Computed values

formula & symmetry & case & functional & remark & formation energy [eV/atom] \\
\hline
Ga$_2$Cu$_2$PtCoZr$_2$ & P$\bar{4}$m2 & - & LDA & doubtful: it includes the strain energy of another functional's geometry & -0.52 \\
Sn$_2$CoNiPd$_4$ & Pmmm & - & PBEsol & - & -0.33 \\
C14H12Ag2F6N4S4 & P-1 & - & optPBE-vdW & doubtful: it includes the strain energy of another functional's geometry & -0.35 \\
Zr$_2$TiS$_5$Se & Cm & - & LDA & doubtful: it includes the strain energy of another functional's geometry & -1.62 \\
ordered Sc$_{0.4}$In$_{0.2}$Ga$_{0.4}$N & P$\bar{1}$ & P$\bar{1}$ configuration, 56% heteroatomic pairs & PBEsol & - & -0.82 \\
Ti6CrWFe4 & I4/mmm & - & r²SCAN & - & -0.07 \\
GaVO4 & I41/a & - & PBEsol & - & -2.07 \\
MnCoY$_2$CSi$_2$ & Cm & - & revTPSS & doubtful: it includes the strain energy of another functional's geometry & -0.77 \\
CdGe$_4$Se$_5$ & I4/mmm & - & LDA & - & -0.32 \\
Pd$_6$ScSi$_2$ & P$\bar{6}$2m & - & r²SCAN & - & -0.62 \\
ZrHf$_2$Se$_4$Te$_2$ & P$\bar{3}$m1 & - & PET-MAD-S 1.6 (machine-learned potential) & doubtful: it includes the strain energy of another functional's geometry & -1.37 \\
ordered Ga$_{0.5}$Al$_{2.5}$P$_2$N & Cm & - & PET-OMAD-S+D3(BJ) (machine-learned potential) & - & -0.59 \\
Ga$_2$Ge$_2$Te$_7$ & C2/m & - & PET-OMAD-S (machine-learned potential) & - & 0.07 \\
magnesium hafnate & P4mm & - & vdW-DF2 & doubtful: it relaxed to a cell whose proportions differ from the given one's by over 8% & -3.23 \\
Rb2SnSe2O8 & R-3m & - & r²SCAN & - & -1.28 \\
HfV3In2C2 & P3m1 & - & RPA@r²SCAN & - & -0.46 \\
L12 Ru$_3$Nb & - & - & RPA@PBEsol & doubtful: it includes the strain energy of another functional's geometry & -0.13 \\
NaNbS2 & P-6m2 & - & vdW-DF-C09 & - & -1.56 \\
In$_2$AgAu$_9$ & I4/mmm & I4/mmm configuration, 67% heteroatomic pairs & SevenNet-0 (machine-learned potential) & - & -0.11 \\
Cu$_3$Au$_5$ & P4/mmm & - & LDA & - & -0.05 \\
ordered Mg$_{1.5}$Zn$_{0.5}$Pd & Cmmm & - & TM & doubtful: it includes the strain energy of another functional's geometry & -0.45 \\
Zr3TiSe8 & Immm & - & HSE06 & - & -1.31 \\
Cu$_3$Co$_4$ & R$\bar{3}$m & - & SevenNet-l3i5 (machine-learned potential) & - & 0.03 \\
WTaSi$_2$C$_4$ & P3m1 & - & PBEsol & - & 0.10 \\